Simulation summary

[HSE06@PBE] Cd₃TeO₆ in P2₁/c, (001) plane strained biaxially by +2%, remaining dimensions unchanged: calculated minimum direct energy gap = 1.932 eV
[LDA] orthorhombic Mo₂C, +0.5% (001) biaxial strain: longest C bond length in the first coordination shell = 2.105 Å, relative change in the (001) interplanar spacing = -0.399 %
[SevenNet-l3i5 (machine-learned potential)] Na₂Pb₆BiSbO₁₂ in R-3: bulk modulus K = 67 GPa
[PBE] cesium thallium bismuth bromide Cs₂TlBiBr₆ in Fm-3m, +0.75% (001) biaxial strain: elastic strain energy = 0.452 meV atom⁻¹, mean in-plane stress (negative in compression) = 0.248 GPa
[LAK] BaPbTi2O6 in P4/mmm, -0.75% biaxial strain in the (001) plane: calculated minimum direct energy gap = 2.549 eV
[LDA] MnMgSSe, two-dimensional structure (remark: not the ground state; doubtful): E_vac − E_CBM = 4.57 eV
[AM05] strontium aluminum tantalum oxide Sr₂AlTaO₆ in R-3 (remark: doubtful: it includes the strain energy of another functional's geometry): enthalpy of formation = -3.06 eV atom⁻¹
[PBE] lithium bismuth niobium oxide Li₂BiNbO₆ in R-3, lattice fixed to that of Li₂TaNbO₆: average nearest-neighbor distance = 1.922 Å, average of the 6 shortest interatomic distances from the Bi site = 2.094 Å
[MACE-MPA-0 (machine-learned potential)] intermetallic LuVHg in Fmm2: Voigt–Reuss–Hill shear modulus = 28.94 GPa, VRH-averaged elastic modulus E = 73.74 GPa, VRH Poisson's ratio = 0.274, speed of sound (longitudinal, polycrystalline) = 2.878 km s⁻¹, S-wave velocity of the polycrystalline material = 1.606 km s⁻¹, elastic Debye temperature θD = 192.8 K
[PBEsol] SnSi₅C₆ in R3, -0.8% (0001) biaxial strain: hole effective mass (harmonic mean over directions) = 0.631 m₀, elastic strain energy = 2.486 meV atom⁻¹, mean in-plane stress (negative in compression) = -4.446 GPa
[PBEsol] intermetallic CuZr in Cm, -2.4% (100) biaxial strain: longest Cu bond length in the first coordination shell = 3.301 Å, relative change in the (100) interplanar spacing = 3.889 %
[LDA] Cr3SnO8 in C2/m, +2.25% biaxial strain in the (001) plane: DOS within ~0.4 eV of EF = 0.338 states/eV per atom, max. atomic spin moment ms = 1.983 Bohr magnetons, elastic strain energy = 8.616 meV atom⁻¹, mean in-plane stress (negative in compression) = 6.606 GPa